At the PET-OMAD-S (machine-learned potential) level, V3SnN (Pm-3m) shows a volume of 12.5 Å³ per atom.

At the DFT-r2SCAN level, tetragonal PdPt₂Al₃ intermetallic (P4/mmm, tetragonal) shows a density of states within about 0.2 eV of the Fermi level of 0.292 states/eV per atom, a Drude plasma energy (mean over directions) of 7.454 eV, a Drude plasma energy (in the basal plane) of 7.826 eV, a Drude plasma energy (along c) of 6.650 eV, a resistivity times mean free path, ρλ (mean over directions) of 9.201 10⁻¹⁶ Ω m² and a resistivity times mean free path, ρλ (in the basal plane) of 8.511 10⁻¹⁶ Ω m².

According to MS1, orthorhombic Ca₃MnCuO₅ (calcium manganese copper oxide) (Imm2, orthorhombic) has a formation energy of -2.35 eV per atom.

According to DFT-PBEsol, cubic ZnYScAl intermetallic (F-43m, cubic) has an elastic Debye temperature of 372.1 K.

At the DFT-HSE06 level, orthorhombic Y₃SbTe₂ (Immm, orthorhombic) shows a lowest optical phonon at the zone centre (negative if imaginary) of 50.53 cm⁻¹.

According to DFT-PBEsol, spinel CdGa₂O₄ (remark: without LO-TO splitting) has a highest zone-center phonon of 692 cm⁻¹.

According to PBEsol+DMFT, orthorhombic YRhC₂ (yttrium rhodium carbide) (Amm2, orthorhombic) (+2% uniaxial strain along [010]) has a largest lasting moment of a d shell in the paramagnet of 0.024 μB, a largest instantaneous moment of a d shell of 1.252 μB and a mass enhancement of the quasiparticles of 1.048.

According to DFT (LDA), hexagonal RbVCl₃ (rubidium vanadium chloride) (P6₃/mmc, hexagonal) (remark: not the ground state; doubtful: the result may owe much to the strain of another method's geometry) has a calculated band gap of 0.00 eV.

According to DFT-PBEsol, tetragonal TaRhCu₂ intermetallic (I4/mmm, tetragonal) has an elastic Debye temperature of 331.6 K.

At the DFT-HSE06 level, tetragonal In₇NP₆ (I-4m2, tetragonal) (remark: without LO-TO splitting) shows a highest zone-center phonon of 417 cm⁻¹.

According to DFT (LDA), cubic CaPb₃ intermetallic (Pm-3m, cubic) has a density of states within about 0.4 eV of the Fermi level of 0.415 states/eV per atom.

At the DD-RSH-CAM level, CsHF (C2/m) (at 3 GPa) shows a calculated band gap of 10.57 eV.

According to DFT-PBEsol, cubic CsNa₂As (cesium sodium arsenide) (Fm-3m, cubic) has an elastic constant C44 of 1.82 GPa and a Poisson's ratio (Hill average) of 0.388.

At the LMBJ level, Ba2ScO3Cl (P4/nmm) shows a hole mass (harmonic mean over directions) of 2.598 m_e.

According to AK13, trigonal ZnSe (zinc selenide) (P3m1, trigonal) has a calculated band gap of 2.71 eV. Experimentally, ZnSe (F-43m) has a band gap of 2.6 eV (300 K).

According to B3LYP, SnPb3Se2Te2 (Fmm2) has a volume of 35.1 Å³ per atom.

According to DFT-HSE06, Ti4Ga2CN (P-3m1) (remark: doubtful: it includes the strain energy of another functional's geometry) has a formation energy of -1.10 eV per atom.

According to DFT-HSE06, monoclinic GaB₃Sb₂As₂ (Cm, monoclinic) (+2% uniaxial strain along [010]) has a calculated smallest direct gap of 0.743 eV.

At the DFT (LDA) level, Sr6HfO8 (Fm-3m) shows a calculated band gap of 3.51 eV.

According to HSE06+D3, rhombohedral ScFBrI (R3m, rhombohedral) has a lowest optical phonon at the zone centre (negative if imaginary) of 78.32 cm⁻¹.

According to PBEsol+DMFT, RhSn2 (Fm-3m) has a largest lasting moment of a d shell in the paramagnet of 0.031 μB, a largest instantaneous moment of a d shell of 1.108 μB and a mass enhancement of the quasiparticles of 1.029.

At the RS-DDH level, wurtzite-stannite Cu₂ZnSiS₄ shows a calculated band gap of 2.67 eV. In the lab, it shows a band gap of 3.1 eV (wurtz-stannite, indirect, E parallel to c, extrapolated to 0 K).

At the DFT-HSE06 level, monoclinic ordered Hg₀.₅Cd₀.₅S (Cm, monoclinic) shows a calculated band gap of 1.19 eV.

According to DD-RSH-CAM+SOC, tetragonal Zn₂SnO₄ (zinc tin oxide) (I-42d, tetragonal) has a calculated band gap of 4.21 eV.

According to HSEsol, orthorhombic ordered Al₀.₅Ga₀.₅Pd (Cmcm, orthorhombic) (on the lattice of MgPd2Ga) has a calculated band gap of 0.00 eV.

According to DFT-PBEsol, TlHF2 (R-3m) has a volume of 19.3 Å³ per atom.

At the DFT-PBEsol level, orthorhombic BaZn₂AlGe (barium zinc aluminum germanide) (Imm2, orthorhombic) shows a bulk modulus of 59 GPa.

At the DFT-r2SCAN level, orthorhombic BaIr₂B₂ (barium iridium boride) (Fddd, orthorhombic) shows a volume of 16.1 Å³ per atom.

At the DFT-PBEsol level, NiAs-type AlAs (P63/mmc) shows a resistivity from phonons at 300 K (in the basal plane) of 37.94 μΩ cm, a resistivity from phonons at 300 K (along c) of 31.05 μΩ cm, an electron-phonon coupling constant λ of 0.435 and an electrons' mean free path at 300 K of 8.171 nm.

According to PET-OMAD-S (machine-learned potential), rhombohedral BaAgZn₂ intermetallic (R-3m, rhombohedral) has a lowest optical phonon at the zone centre (negative if imaginary) of 49.45 cm⁻¹.

According to PET-MAD-S 1.6 (machine-learned potential), rhombohedral MgZn₃Se₃Te (R3m, rhombohedral) has a lowest optical phonon at the zone centre (negative if imaginary) of 36.86 cm⁻¹.

At the RS-DDH level, MgCd3Te4 (P3m1) (+2% uniaxial strain along [1-100], other dimensions held) shows a calculated band gap of 1.81 eV.